[DFT (LDA)] orthorhombic NiAsSe (space group Pmn21): enthalpy of formation = -0.36 eV/atom
[DFT-PBEsol] trigonal Pb2MgSSe2 (space group P-3m1): enthalpy of formation = -0.76 eV/atom
[rVV10] orthorhombic AuC2N3 (space group Cmcm): enthalpy of formation = 0.34 eV/atom
[PET-OMAD-S (machine-learned potential)] tetragonal SnHgCs2Se4 (space group I-4): enthalpy of formation = -0.73 eV/atom
[PET-MAD-S 1.6 (machine-learned potential)] tetragonal Zn2CdCa2Te5 (space group I-4m2): enthalpy of formation = -0.97 eV/atom
[DFT-HSE06] TiNi2As2 (space group P-3m1): enthalpy of formation = -0.58 eV/atom
[DFT-HSE06] YMoN3 (space group Cmcm): enthalpy of formation = -0.92 eV/atom
[DFT-PBEsol] YSc2Ga2N5 (space group I4/mmm): enthalpy of formation = -1.11 eV/atom
[DFT-r2SCAN] tetragonal Sc2Se (space group P4/nmm): enthalpy of formation = -1.21 eV/atom
[PBEsol+D3] KRbMg2As2 (space group P4mm): enthalpy of formation = -0.77 eV/atom
[DFT-PBEsol] ZnTiF6 (space group P-1): enthalpy of formation = -3.01 eV/atom
[DFT-PBEsol] L12 InPt3 (space group Pm-3m): enthalpy of formation = -0.37 eV/atom
[SevenNet-l3i5+D3(BJ) (machine-learned potential)] orthorhombic ZnCaO2 (space group Cmcm): enthalpy of formation = -2.21 eV/atom
[LAK] tetragonal LiY2Mg (space group P4mm): enthalpy of formation = 0.01 eV/atom
[DFT (LDA)] trigonal CSi5 (space group P3m1): enthalpy of formation = 0.28 eV/atom
[DFT-HSE06] monoclinic Cu2Pt2AsPS4 (space group Cm): enthalpy of formation = -0.53 eV/atom
[DFT-HSE06] cubic AlCuRuNb (space group F-43m): enthalpy of formation = -0.40 eV/atom
[PET-OMat-S (machine-learned potential)] trigonal Ag2SrSe2 (space group P-3m1): enthalpy of formation = -0.88 eV/atom
[vdW-DF2] orthorhombic Ga2Co3Ge (space group Cmmm): enthalpy of formation = 0.05 eV/atom
[DFT-PBEsol] Ge4Sn2S4TeSe (space group Cm): enthalpy of formation = -0.29 eV/atom
[MS2] orthorhombic Ti2WHfSi4 (space group Pmm2) (remark: doubtful: it includes the strain energy of another functional's geometry): enthalpy of formation = -0.26 eV/atom
[AM05] trigonal Pb3SnCGe3 (space group P3m1) (remark: doubtful: it includes the strain energy of another functional's geometry): enthalpy of formation = 0.67 eV/atom
[MACE-MPA-0 (machine-learned potential)] rhombohedral AlRhIrTa (space group R3m): enthalpy of formation = -0.69 eV/atom
[DFT (LDA)] monoclinic Sn2Ge2SSe3 (space group Pm): enthalpy of formation = -0.32 eV/atom
[DFT-HSE06] tetragonal Cu2AgAsTe4 (space group I-42m): enthalpy of formation = -0.12 eV/atom
[DFT-HSE06] trigonal AlGa5PAs5 (space group P3m1) (remark: doubtful: it includes the strain energy of another functional's geometry): enthalpy of formation = -0.49 eV/atom
[rMS-RPBEl] trigonal InB3P2As2 (space group P3m1): enthalpy of formation = -0.13 eV/atom
[MACE-MPA-0 (machine-learned potential)] trigonal CuNiRh (space group P3m1): enthalpy of formation = 0.07 eV/atom
[r²SCAN+D4] orthorhombic AlGa3InP5 (space group Imm2): enthalpy of formation = -0.52 eV/atom
[PET-OMat-S (machine-learned potential)] trigonal IrLiSe2 (space group P-3m1): enthalpy of formation = -0.64 eV/atom
[DFT-HSE06] Au4In2Sn3BiSb2 (space group I-42m): enthalpy of formation = -0.06 eV/atom
[MS-PBEl] orthorhombic Cu5AgPt4 (space group Pmmm) (remark: doubtful: it includes the strain energy of another functional's geometry): enthalpy of formation = -0.09 eV/atom